Computed values

HfWN2 (space group P3), neutral missing tungsten atom (site 3 of 3), 36-atom cell | PBE | average nearest-neighbor outward relaxation at the defect site: 0.109 angstrom | maximum displacement of a host atom from its unrelaxed position: 0.152 angstrom
Sc2InAl2N5 (space group Cm), neutral missing nitrogen atom (next to 2 Al, 2 In and 2 Sc), 30-atom cell | PBE | average nearest-neighbor outward relaxation at the defect site: 0.034 angstrom | maximum displacement of a host atom from its unrelaxed position: 0.210 angstrom
Hf2CN (space group R-3m), neutral missing hafnium atom, 28-atom cell | PBEsol | average nearest-neighbor outward relaxation at the defect site: 0.112 angstrom | maximum displacement of a host atom from its unrelaxed position: 0.131 angstrom
Mg5ZnO6 (space group C2/m), neutral zinc-on-magnesium antisite defect (site 1 of 3), 24-atom cell | PBE | average nearest-neighbor outward relaxation at the defect site: 0.029 angstrom | maximum displacement of a host atom from its unrelaxed position: 0.030 angstrom
L12 AuCu3 (space group Pm-3m), neutral missing copper atom, 32-atom cell | PBE | average nearest-neighbor outward relaxation at the defect site: -0.019 angstrom | maximum displacement of a host atom from its unrelaxed position: 0.063 angstrom
Ge3Si3N8 (space group P31c), neutral missing silicon atom, 28-atom cell | r2SCAN | average nearest-neighbor outward relaxation at the defect site: 0.118 angstrom | maximum displacement of a host atom from its unrelaxed position: 0.313 angstrom
SnSiGe2 (space group Cm), neutral silicon-on-tin antisite defect (site 2 of 3), 36-atom cell | PBEsol | average nearest-neighbor outward relaxation at the defect site: -0.169 angstrom | maximum displacement of a host atom from its unrelaxed position: 0.186 angstrom
Co4NiSi10 (space group P-1), neutral nickel-on-cobalt antisite defect (site 2 of 2), 30-atom cell | PBE | average nearest-neighbor outward relaxation at the defect site: 0.025 angstrom | maximum displacement of a host atom from its unrelaxed position: 0.030 angstrom
lithium hexafluorophosphate (space group R-3), neutral missing fluorine atom, under +3% of biaxial strain in the (0001) plane (on the ordered crystal's own axes), 32-atom cell | PBE | average nearest-neighbor outward relaxation at the defect site: -0.043 angstrom | maximum displacement of a host atom from its unrelaxed position: 0.228 angstrom
Ni2AuSn (space group Fm-3m), neutral missing gold atom, 32-atom cell | PBEsol | average nearest-neighbor outward relaxation at the defect site: -0.050 angstrom | maximum displacement of a host atom from its unrelaxed position: 0.050 angstrom
Cd2ZrO4 (space group Fd-3m), neutral missing oxygen atom, 28-atom cell | PBE | average nearest-neighbor outward relaxation at the defect site: -0.099 angstrom | maximum displacement of a host atom from its unrelaxed position: 0.236 angstrom
RuAl2 (space group I4/mmm), neutral missing aluminum atom, 27-atom cell | r2SCAN | average nearest-neighbor outward relaxation at the defect site: -0.016 angstrom | maximum displacement of a host atom from its unrelaxed position: 0.160 angstrom
zinc-blende SiGe, neutral silicon-on-germanium antisite defect, 54-atom cell | PBE | average nearest-neighbor outward relaxation at the defect site: -0.038 angstrom | maximum displacement of a host atom from its unrelaxed position: 0.038 angstrom
Si2COS (space group Cc), neutral O vacancy, 30-atom cell | PBEsol | average nearest-neighbor outward relaxation at the defect site: -0.235 angstrom | maximum displacement of a host atom from its unrelaxed position: 0.292 angstrom
Ba2LaTaO6 (space group R-3), neutral Ba vacancy, 30-atom cell | r2SCAN | average nearest-neighbor outward relaxation at the defect site: 0.181 angstrom | maximum displacement of a host atom from its unrelaxed position: 0.186 angstrom
antimony triselenide (space group Pnma), neutral missing antimony atom (5-fold site), 40-atom cell | PBE+D3(BJ) | average nearest-neighbor outward relaxation at the defect site: -0.067 angstrom | maximum displacement of a host atom from its unrelaxed position: 0.597 angstrom
SnSi2Ge3 (space group P3m1), neutral germanium-on-tin antisite defect, 24-atom cell | r2SCAN | average nearest-neighbor outward relaxation at the defect site: -0.118 angstrom | maximum displacement of a host atom from its unrelaxed position: 0.142 angstrom
SiSn (space group Imm2), neutral missing tin atom (site 1 of 3), 30-atom cell | r2SCAN | average nearest-neighbor outward relaxation at the defect site: -0.797 angstrom | maximum displacement of a host atom from its unrelaxed position: 2.583 angstrom
Li2TaNbO6 (space group R3), neutral Nb-on-Ta antisite, 40-atom cell | PBE | average nearest-neighbor outward relaxation at the defect site: 0.004 angstrom | maximum displacement of a host atom from its unrelaxed position: 0.023 angstrom
Mg2ZnO3 (space group P-3m1), neutral missing oxygen atom (next to 3 Mg and 3 Zn), 24-atom cell | PBEsol | average nearest-neighbor outward relaxation at the defect site: -0.041 angstrom | maximum displacement of a host atom from its unrelaxed position: 0.142 angstrom
GaAl2AsSb2 (space group Cm), neutral missing aluminum atom, 30-atom cell | r2SCAN | average nearest-neighbor outward relaxation at the defect site: -0.286 angstrom | maximum displacement of a host atom from its unrelaxed position: 0.403 angstrom
ZrTa4C5 (space group C2/m), neutral C vacancy (next to 5 Ta and 1 Zr), 30-atom cell | r2SCAN | average nearest-neighbor outward relaxation at the defect site: 0.088 angstrom | maximum displacement of a host atom from its unrelaxed position: 0.115 angstrom
Y2TaNbO8 (space group C2), neutral missing oxygen atom (site 2 of 4), 24-atom cell | PBE | average nearest-neighbor outward relaxation at the defect site: 0.009 angstrom | maximum displacement of a host atom from its unrelaxed position: 0.094 angstrom
C49 TiSi2 (space group Cmcm), neutral Ti vacancy, 30-atom cell | PBEsol | average nearest-neighbor outward relaxation at the defect site: -0.093 angstrom | maximum displacement of a host atom from its unrelaxed position: 0.173 angstrom